| compound | space group | case | functional | remark | result |
|---|---|---|---|---|---|
| 1T-VSe$_{2}$ | - | indium substitutional on vanadium, 1-in-9 replacement | PBEsol+DMFT | - | largest lasting moment of a d shell in the paramagnet 0.770 μB; largest instantaneous moment of a d shell 2.027 μB |
| TiPt$_{8}$ (100) | #139 | 4.1-Å-thick slab | PBEsol+DMFT | - | largest lasting moment of a d shell in the paramagnet 0.088 μB; largest instantaneous moment of a d shell 1.528 μB; mass enhancement of the quasiparticles 1.009 |
| wurtzite ZnTe | - | iron substitutional on zinc, x_Fe = 5.56% | PBEsol+DMFT | - | largest lasting moment of a d shell in the paramagnet 3.848 μB; largest instantaneous moment of a d shell 3.876 μB |
| CrAs$_{2}$ | #34 | selenium substitutional on arsenic, 1-in-24 replacement | PBEsol+DMFT | - | largest lasting moment of a d shell in the paramagnet 2.810 μB; largest instantaneous moment of a d shell 3.152 μB |
| TiRhCoSn | #216 | - | PBEsol+DMFT | not the ground state | largest lasting moment of a d shell in the paramagnet 1.160 μB; largest instantaneous moment of a d shell 1.626 μB |
| FeCo$_{3}$Si$_{4}$ | #146 | - | PBEsol+DMFT | - | largest lasting moment of a d shell in the paramagnet 0.365 μB; largest instantaneous moment of a d shell 1.626 μB |
| L12 PtNi3 | Pm-3m | Sc substituting for Pt, 1 in 8 | PBEsol+DMFT | - | largest lasting moment of a d shell in the paramagnet 0.295 μB; largest instantaneous moment of a d shell 1.049 μB |
| NbV$_{2}$Ru$_{6}$Zn$_{3}$ | #71 | - | PBEsol+DMFT | - | largest lasting moment of a d shell in the paramagnet 0.118 μB; largest instantaneous moment of a d shell 1.740 μB; mass enhancement of the quasiparticles 1.180 |
| V2CoNiSi2 | R-3m | (11-20) surface, 7.6 Å film | PBEsol+DMFT | - | largest lasting moment of a d shell in the paramagnet 2.335 μB; largest instantaneous moment of a d shell 2.843 μB |
| CrFeIr$_{2}$ | #25 | - | PBEsol+DMFT | - | largest lasting moment of a d shell in the paramagnet 0.466 μB; largest instantaneous moment of a d shell 2.027 μB |
| Fe$_{3}$Co$_{3}$Ga$_{2}$ | #47 | - | PBEsol+DMFT | - | largest lasting moment of a d shell in the paramagnet 2.464 μB; largest instantaneous moment of a d shell 2.700 μB |
| LiNbOsSn | #216 | - | PBEsol+DMFT | - | largest lasting moment of a d shell in the paramagnet 0.000 μB; largest instantaneous moment of a d shell 1.695 μB |
| Y$_{3}$Fe$_{4}$Ga$_{4}$ | #217 | - | PBEsol+DMFT | - | largest lasting moment of a d shell in the paramagnet 0.664 μB; largest instantaneous moment of a d shell 1.885 μB; mass enhancement of the quasiparticles 1.533 |
| PdAgF$_{4}$ | #12 | - | PBEsol+DMFT | - | largest lasting moment of a d shell in the paramagnet 1.573 μB; largest instantaneous moment of a d shell 1.716 μB |
| Sc$_{3}$RuAl$_{3}$Sn$_{2}$ (10$\bar{1}$0) | #189 | 6.0-Å-thick slab | PBEsol+DMFT | - | largest lasting moment of a d shell in the paramagnet 0.054 μB; largest instantaneous moment of a d shell 1.433 μB; mass enhancement of the quasiparticles 1.011 |
| VSn$_{4}$Se$_{10}$ | #12 | 2D sheet, 1-layer slab | PBEsol+DMFT | - | largest lasting moment of a d shell in the paramagnet 1.117 μB; largest instantaneous moment of a d shell 1.986 μB; mass enhancement of the quasiparticles 1.806 |
| B11 TiAg | #129 | hafnium substitutional on titanium, 1-in-16 replacement | PBEsol+DMFT | - | largest lasting moment of a d shell in the paramagnet 0.115 μB; largest instantaneous moment of a d shell 1.671 μB |
| MgCo$_{6}$Zn$_{6}$ | #71 | - | PBEsol+DMFT | - | largest lasting moment of a d shell in the paramagnet 0.766 μB; largest instantaneous moment of a d shell 1.505 μB |
| Cr5Ge3C | P63/mcm | - | PBEsol+DMFT | - | largest lasting moment of a d shell in the paramagnet 0.597 μB; largest instantaneous moment of a d shell 2.022 μB |
| YFeGe | #139 | - | PBEsol+DMFT | - | largest lasting moment of a d shell in the paramagnet 0.442 μB; largest instantaneous moment of a d shell 1.795 μB |
| MnRh6Cd5 | Cmmm | - | PBEsol+DMFT | - | largest lasting moment of a d shell in the paramagnet 3.989 μB; largest instantaneous moment of a d shell 4.093 μB |
| MgTi2O4 | Cmcm | - | PBEsol+DMFT | - | largest lasting moment of a d shell in the paramagnet 0.197 μB; largest instantaneous moment of a d shell 1.341 μB; mass enhancement of the quasiparticles 1.428 |
| AgRhGeS$_{4}$ | #74 | phosphorus substitutional on sulfur (next to 1 Ag, 1 Ge and 2 Rh), 1-in-16 replacement | PBEsol+DMFT | - | largest lasting moment of a d shell in the paramagnet 0.021 μB; largest instantaneous moment of a d shell 1.193 μB |
| SrMnF$_{6}$ (11$\bar{2}$0) | #166 | 7.1-Å-thick slab | PBEsol+DMFT | - | largest lasting moment of a d shell in the paramagnet 2.949 μB; largest instantaneous moment of a d shell 3.102 μB |